Calculated properties

| formula | symmetry | case | functional | remark | top zone-centre optical mode [cm⁻¹] |
|---|---|---|---|---|---|
| Ti3MoRu2 | P4/mmm | - | PET-OMat-S (machine-learned potential) | without LO-TO splitting | 332 |
| Cu4CaSb2 | No. 166 | - | r2SCAN | without LO-TO splitting | 195 |
| Sc2Hf2O7 | Fd-3m | - | PBEsol | without LO-TO splitting | 809 |
| RhCaO6I | No. 149 | - | MACE-MPA-0+D3(BJ) (machine-learned potential) | without LO-TO splitting | 604 |
| AgMgF4 | No. 14 | - | PBEsol | without LO-TO splitting | 475 |
| SnAlMo4C2 | No. 187 | - | PBEsol | without LO-TO splitting | 608 |
| WZnAl2 | I-4m2 | - | PBEsol | without LO-TO splitting | 361 |
| TaYN2 | No. 166 | - | HSE06 | without LO-TO splitting | 551 |
| Zn2HgCdSe4 | No. 111 | sheared by +1.5% between the [110] and [001] axes | PBEsol | without LO-TO splitting | 203 |
| AuRbSeTe2 | No. 15 | - | r2SCAN | without LO-TO splitting | 189 |
| Cs3Cl2I | No. 164 | - | PBEsol | without LO-TO splitting | 129 |
| SnCu2Te3 | No. 44 | ε_biax = -1.6% in the (001) plane | PET-MAD-S 1.6 (machine-learned potential) | without LO-TO splitting | 190 |
| V2TiZrSi2 | No. 99 | fixed ZrTiTa2Si2 cell | r2SCAN | without LO-TO splitting | 346 |
| Pd4MoW | No. 123 | - | PBEsol | without LO-TO splitting | 240 |
| ZrHfCS | No. 186 | - | PBEsol | without LO-TO splitting | 602 |
| Mg3CdSTe3 | No. 160 | - | PBEsol+U+SOC | without LO-TO splitting | 299 |